First-principles data

When Sn on Ga's site next to a vacancy of N in wurtzite GaN in P63mc (charge +1, spin 1/2, about C1 symmetry, nucleus: Ga with 3 N at 1.90 to 1.93 Å, 3.24 Å from the atom with the most spin) is calculated with DD-PBE0 on HSE06 geometries, the e²qQ/h for ⁶⁹Ga is 58.5 MHz and the ∫(ρ↑ − ρ↓) dV over the atom's Voronoi cell is 0.136 electrons.
When a Li atom occupying a Ga lattice site adjacent to a Be atom occupying a Ga lattice site in beta-gallium sesquioxide (charge -2, spin 1/2, on the Ga site with 4 O at a mean 1.84 Å and the Ga site with 6 O at a mean 2.00 Å, about C1 symmetry, nucleus: Ga with 4 O at 1.81 to 1.86 Å, 3.37 Å from the atom with the most spin) is calculated with HSE, the e²qQ/h for ⁶⁹Ga is -20.0 MHz, the asymmetry parameter η is 0.62, the ∫(ρ↑ − ρ↓) dV over the atom's Voronoi cell is -0.001 electrons and the PAW-sphere p spin population of the atom is -0.001 electrons.
We ran r²SCAN on HSE06 geometries on a Ga atom occupying a Sn lattice site adjacent to a F atom occupying an O lattice site in rutile tin(IV) oxide in #136 (charge +1, spin 1/2, about Cs symmetry, nucleus: Ga with 5 O at 1.89 to 2.18 Å, part of the defect, 2.18 Å from the atom with the most spin) and found that its e²qQ/h for ⁶⁹Ga is 31.5 MHz and its ∫(ρ↑ − ρ↓) dV over the atom's Voronoi cell is -0.008 electrons.
When Cu on Zn's site next to Ga on Zn's site in wurtzite ZnO in P63mc (charge +1, spin 1/2, about C1 symmetry, nucleus: Ga with 4 O at 1.84 to 1.87 Å, part of the defect, 3.37 Å from the atom with the most spin) is calculated with HSE, the e²qQ/h for ⁶⁹Ga is -7.43 MHz, the asymmetry parameter η is 0.55 and the ∫(ρ↑ − ρ↓) dV over the atom's Voronoi cell is 0.000 electrons.
When a Ga atom occupying a Si lattice site adjacent to an As atom occupying a Si lattice site in alpha-quartz silicon(IV) oxide (charge -1, spin 1/2, about C1 symmetry, nucleus: Ga with 4 O at 1.80 to 1.82 Å, part of the defect, 3.25 Å from the atom with the most spin) is calculated with DD-PBE0 on HSE06 geometries (remark: this charge is never the stable one), the e²qQ/h for ⁶⁹Ga is 6.95 MHz and the ∫(ρ↑ − ρ↓) dV over the atom's Voronoi cell is 0.006 electrons.
When C on O's site next to Ga on Al's site in alpha-Al2O3 in R-3c (charge +1, spin 1/2, about C1 symmetry, nucleus: Ga with 5 O at 1.89 to 2.11 Å and 1 C at 2.01 Å, part of the defect, 2.01 Å from the atom with the most spin) is calculated with DD-PBE0 on HSE06 geometries (remark: this charge is never the stable one), the e²qQ/h for ⁶⁹Ga is -28.3 MHz and the ∫(ρ↑ − ρ↓) dV over the atom's Voronoi cell is 0.028 electrons.